## rhombohedral ordered Ba$_{0.5}$Sr$_{0.25}$Ca$_{0.25}$(11-20) surface [R3m, no. 160], 8.3 Å slab
r²SCAN+SOC results
remark: doubtful: it includes the strain energy of another functional's geometry
surface energy per unit area: 0.37 J m-2

## rhombohedral IrRh$_2$Ni$_2$Al$_5$(11-20) surface [R3m, no. 160], 6.2 Å slab
HSE12s results
remark: doubtful: it includes the strain energy of another functional's geometry
surface energy per unit area: 1.90 J m-2

## monoclinic Ca$_3$Ga$_2$Ge$_4$(010) surface [C2/m, no. 12], 8.2 Å slab
optPBE-vdW results
remark: doubtful: it includes the strain energy of another functional's geometry
surface energy per unit area: 0.86 J m-2

## orthorhombic Y$_3$Co(001) surface [Pnma, no. 62], 12.3 Å slab
BEEF-vdW results
remark: doubtful: it includes the strain energy of another functional's geometry
surface energy per unit area: 1.20 J m-2

## tetragonal SrMgPd$_2$Ga(100) surface [I-4m2, no. 119], 6.3 Å slab
mBEEF results
remark: doubtful: it includes the strain energy of another functional's geometry
surface energy per unit area: 0.90 J m-2

## orthorhombic MoPd$_2$(100) surface [Cmcm, no. 63], 16.4 Å slab
r²SCAN+SOC results
remark: doubtful: it includes the strain energy of another functional's geometry
surface energy per unit area: 2.34 J m-2

## orthorhombic Ca$_2$Pt$_2$Ge(100) surface [Fdd2, no. 43], 9.7 Å slab
HSE12s results
remark: doubtful: it includes the strain energy of another functional's geometry
surface energy per unit area: 1.23 J m-2

## trigonal SrAg$_2$Te$_2$(11-20) surface [P-3m1, no. 164], 13.9 Å slab
vdW-DF-C09 results
remark: doubtful: it includes the strain energy of another functional's geometry
surface energy per unit area: 0.56 J m-2

## La5As4Bi [R-3m], (11-20) surface, 6.5 Å film
PET-OMat-S (machine-learned potential) results
surface energy per unit area: 1.02 J m-2

## monoclinic InGa$_3$Al$_2$N$_6$(100) surface [C2, no. 5], 4.8 Å slab
PET-OMAD-S (machine-learned potential) results
surface energy per unit area: 2.07 J m-2

## tetragonal MgZr(101) surface [P4/nmm, no. 129], 8.7 Å slab
DFT-LDA results
remark: doubtful: it includes the strain energy of another functional's geometry
surface energy per unit area: 1.40 J m-2

## hexagonal ScCu$_3$Ga$_2$(10-10) surface [P6$_3$/mmc, no. 194], 10.7 Å slab
MACE-MPA-0 (machine-learned potential) results
surface energy per unit area: 1.27 J m-2

## orthorhombic Al$_5$NP$_3$As(010) surface [Imm2, no. 44], 3.8 Å slab
r2SCAN meta-GGA results
remark: doubtful: it includes the strain energy of another functional's geometry
surface energy per unit area: 0.79 J m-2

## tetragonal MgNi$_4$As$_2$(001) surface [P4$_2$/mnm, no. 136], 7.3 Å slab
r2SCAN meta-GGA results
surface energy per unit area: 1.52 J m-2

## rhombohedral LaIrAl$_2$(11-20) surface [R3m, no. 160], 6.5 Å slab
MACE-MPA-0 (machine-learned potential) results
surface energy per unit area: 1.16 J m-2

## hexagonal YNi$_2$Ge(10-10) surface [P6$_3$/mmc, no. 194], 10.5 Å slab
HSEsol results
remark: doubtful: it includes the strain energy of another functional's geometry
surface energy per unit area: 2.08 J m-2

## tetragonal RhCu$_8$(110) surface [I4/mmm, no. 139], 10.7 Å slab
r2SCAN meta-GGA results
surface energy per unit area: 1.77 J m-2

## SrMgZn2Ge2 [P-3m1], (11-20) surface, 4.3 Å film
r²SCAN+SOC results
remark: doubtful: it includes the strain energy of another functional's geometry
surface energy per unit area: 0.77 J m-2

## tetragonal TiTaIr$_2$(110) surface [P4/mmm, no. 123], 6.1 Å slab
PET-OMat-S (machine-learned potential) results
surface energy per unit area: 2.41 J m-2

## tetragonal MgNb$_2$Ir$_2$(100) surface [P4/mbm, no. 127], 15.3 Å slab
PET-OMat-S (machine-learned potential) results
surface energy per unit area: 2.31 J m-2

## orthorhombic HfIn$_2$(010) surface [Cmmm, no. 65], 6.7 Å slab
HSE06 hybrid DFT results
remark: doubtful: it includes the strain energy of another functional's geometry
surface energy per unit area: 1.25 J m-2

## monoclinic Ba$_6$O$_5$F(010) surface [C2/m, no. 12], 11.6 Å slab
HSE06 hybrid DFT results
remark: doubtful: it includes the strain energy of another functional's geometry
surface energy per unit area: 0.73 J m-2

## orthorhombic Rh$_6$Zn$_5$B(001) surface [Immm, no. 71], 6.1 Å slab
r²SCAN+SOC results
surface energy per unit area: 1.75 J m-2

## Sc5Co4Pd [P4/mmm], (110) surface, 4.3 Å film
r2SCAN meta-GGA results
surface energy per unit area: 1.62 J m-2

## Y4Rh2Au [R-3m], (10-11) surface, 8.2 Å film
DFT (PBEsol) results
surface energy per unit area: 1.11 J m-2

## cubic MgRhPdZn(110) surface [F-43m, no. 216], 4.3 Å slab
r2SCAN meta-GGA results
surface energy per unit area: 1.52 J m-2

## tetragonal SrCa$_2$Zn$_3$(110) surface [P4/mmm, no. 123], 7.8 Å slab
HSE06 hybrid DFT results
remark: doubtful: it includes the strain energy of another functional's geometry
surface energy per unit area: 0.65 J m-2

## hexagonal Zr$_3$RhGa$_5$(10-10) surface [P-62m, no. 189], 22.9 Å slab
r²SCAN+SOC results
remark: doubtful: it includes the strain energy of another functional's geometry
surface energy per unit area: 1.53 J m-2

## orthorhombic Pd$_2$In(100) surface [Pnma, no. 62], 5.6 Å slab
r2SCAN meta-GGA results
surface energy per unit area: 1.29 J m-2

## Rh2Co3Ni [P3m1], (11-20) surface, 6.4 Å film
HSE06 hybrid DFT results
remark: doubtful: it includes the strain energy of another functional's geometry
surface energy per unit area: 1.92 J m-2

## orthorhombic Sr$_2$HfTe$_4$(100) surface [Pbam, no. 55], 8.2 Å slab
MACE-MPA-0 (machine-learned potential) results
surface energy per unit area: 0.54 J m-2

## Y3CoTe [P21/m], (110) surface, 10.4 Å film
HSE06 hybrid DFT results
remark: doubtful: it includes the strain energy of another functional's geometry
surface energy per unit area: 1.10 J m-2